{"compound": "4H-SiC", "space_group": "P63mc", "system": "Co on Si's site, on the hexagonal site of Si, net spin 3 μB at charge 0 and 4 μB at charge -1, in a metastable form at charge 0", "method": "DFT-r2SCAN", "remark": "the spin is unsure", "mass-weighted displacement ΔQ between the charge states (0/-1) [amu^½ Å]": 0.72, "largest displacement of an atom between the charge states (0/-1) [Å]": 0.06}
{"compound": "hydroxylated m-HfO2(001) with 7.6 bridging OH groups per nm²", "system": "reaction O-HfCl3* + H2O → O-HfCl2(OH)* + HCl (co-reactant's ligand exchange; following O-H* + HfCl4 → O-HfCl3* + HCl; the grafted Hf is bonded to two O and one OH of the surface; one surface proton has also moved), 1.06 nm² surface cell", "method": "rev-vdW-DF2//r2SCAN+rVV10", "remark": "r2SCAN+rVV10 missed its lab check on barriers; a higher saddle may lie on the way; a lower path may exist; no saddle was found; the barrier may be largely the molecule's release from another site", "activation barrier (from the adsorbed state) [eV]": 1.36}
{"compound": "InGaZnO4 (amorphous, low density, 4.75 g/cm³)", "system": "O atom (bonded to 1 In and 2 Ga; 2.65 Å from the defect) at an O vacancy holding one H (charge +1; as H on metal; the missing O was bonded to 2 In, 1 Ga and 1 Zn; nearest metals Ga at 2.0 Å, In at 2.0 Å, In at 2.5 Å, Zn at 2.8 Å and Zn at 3.5 Å)", "method": "LAK on r2SCAN geometries", "remark": "such values missed their lab check; a learned potential made the glass", "quadrupole coupling C_Q of ¹⁷O [MHz]": -4.77}
{"compound": "amorphous In-Ga-Zn oxide (In:Ga:Zn = 2:3:1)", "system": "Zn atom (neighbours O at 1.87, 1.93 and 1.99 Å; nearest metal Ga at 3.06 Å; 2.1 Å from the defect) at an O vacancy holding one H (charge 0; as H on metal; the missing O was bonded to 2 Ga and 1 Zn; nearest metals Zn at 2.1 Å, In at 2.1 Å, In at 2.5 Å, Ga at 3.2 Å and Ga at 3.6 Å)", "method": "LAK on r2SCAN geometries", "remark": "not checked against measurements; a learned potential made the glass; the isotropic part lacks core polarization; this form is never the stable one in HSE06", "isotropic ⁶⁷Zn hyperfine coupling [MHz]": 14.1, "principal ⁶⁷Zn hyperfine value (smallest in size) [MHz]": 8.3, "principal ⁶⁷Zn hyperfine value (middle in size) [MHz]": 12.1, "principal ⁶⁷Zn hyperfine value (largest in size) [MHz]": 21.9}
{"compound": "α-quartz SiO2(10-10) with 7.6 vicinal silanols per nm²", "system": "etch step (*O)3Si(OH) + HF(g) + NH3(g) → (*O)2SiF(OH) + *OH + NH3(g) (HF breaking the Si-O back bond, with NH3 as the proton's relay), 1.31 nm² surface cell", "method": "HSE06-D3(BJ)//r2SCAN+rVV10 with a ωB97M-V cluster correction", "remark": "r2SCAN+rVV10 missed its lab check on barriers", "activation barrier (from the adsorbed state) [eV]": 1.46, "transition-state energy (relative to the separated reactants) [eV]": 0.25, "reverse barrier (from the adsorbed products) [eV]": 0.27}
{"compound": "pristine Cu(111)", "system": "reaction Hf(NEtMe)4 → C12H31HfN4* + H* (by C-H scission; Hf(NEtMe)4 = tetrakis(ethylmethylamido)hafnium) at a full inhibitor layer of acetic acid (bound by AcOH → C2H3O2* + ½ H2; 6.7 per nm²), in-plane cell area 1.48 nm², pressure of the gas 10 Pa", "method": "transition-state theory on rev-vdW-DF2//r2SCAN+rVV10", "remark": "not checked against measurements; a product has no bond to the surface, and might desorb; the inhibitors move aside, over an unknown barrier; with estimated vibrations", "log10 of the reverse rate constant in s⁻¹ (250 °C)": 4.4}
{"compound": "thermal ALD of Mo on Mo(321) from MoOCl4, then SiH4", "system": "doses: 10 Pa for 2 s then 100 Pa for 10 s, with 5 s purges", "method": "a mean-field microkinetic model on r2SCAN+rVV10//rev-vdW-DF2 (worse than guessing on published processes)", "remark": "this model missed its lab check; every site acts as a step edge in the model; saturation is unsure, as dense layers rebuild the surface; no growth of Mo, with solid SiO2 favoured; that may be false, as this functional puts deposition too far uphill", "net Mo growth per cycle (100 °C) [atoms/nm²]": 0.00, "net Mo growth per cycle (200 °C) [atoms/nm²]": 0.00, "net Mo growth per cycle (300 °C) [atoms/nm²]": 0.00, "net Mo growth per cycle (400 °C) [atoms/nm²]": 0.00}
{"compound": "an O vacancy holding one H in amorphous In-Ga-Zn oxide (In:Ga:Zn = 10:1:1)", "system": "mean over sites", "method": "DFT-r2SCAN", "remark": "a learned potential made the glass; not checked against measurements; leaves out levels buried in the valence band, so may be too shallow; some of its traps are shallow in r2SCAN, and may ionise in a larger cell", "filled Kohn-Sham defect level relative to the conduction band minimum (charge -1) [eV]": -0.01}
{"compound": "bare RuAl(110)", "system": "Cr atom (in C5CrO5; bonded to 5 C and O, and to 2 Al of the surface) of reacted Cr(CO)6 (split into C5CrO5 (on Al and Ru) and CO (on Al and Ru)), coverage 1.00 per nm²", "method": "RPBE ΔSCF on r2SCAN+rVV10 geometries", "remark": "not checked against measurements; other products may be lower; less sure for a transition metal in a compound", "core-level Cr 2p3/2 binding-energy shift (relative to Cr bonded to 6 C in gaseous Cr(CO)6, after adding the adsorbate-free surface's work function) [eV]": -3.12}
{"compound": "SnO2 (P42/mnm) with Bi on 4.17% of the Sn sites (1.1×10²¹ cm⁻³)", "system": "periodic array of neutral dopants, at the undoped r2SCAN lattice, no spin-orbit coupling", "method": "HSE06 on r2SCAN geometries", "remark": "not checked against measurements", "calculated mean energy of the majority-spin Bi s level in the gap (above the valence band edge) [eV]": 1.84, "calculated bottom of the majority-spin Bi s level in the gap (above the valence band edge) [eV]": 1.71, "calculated top of the majority-spin Bi s level in the gap (above the valence band edge) [eV]": 1.93, "filling of the majority-spin Bi s level in the gap [%]": 100, "share on Bi of the majority-spin Bi s level in the gap [%]": 33}
{"compound": "In-substituted anatase TiO2 with 2 In on the Ti sublattice and 1 vacancy on the O sublattice per 24 f.u.", "system": "stress-free orthorhombic cell (Pmm2), most stable ordering examined, axes of the anatase prototype with a ≤ b", "method": "DFT (LDA)", "remark": "not checked against measurements; includes local shifts around the defects", "mean polar displacement of Ti along a [Å]": 0.000, "mean polar displacement of Ti along b [Å]": 0.000, "mean polar displacement of Ti along c [Å]": 0.009, "ionic polarization from formal charges [μC/cm²]": 1.3}
{"compound": "CH3C(O)NCH2 + O → CH3C(O)NCH + OH reaction with all species adsorbed on Co(0001)", "method": "rev-vdW-DF2", "C-H distance in the transition state (breaking bond) [Å]": 1.46, "H-O distance in the transition state (forming bond) [Å]": 1.24, "magnitude of the transition state's imaginary frequency (rigid slab) [cm-1]": 1500, "net Bader charge on the adsorbate in the transition state [e]": -1.48, "zero-point correction to the forward barrier [eV]": -0.15}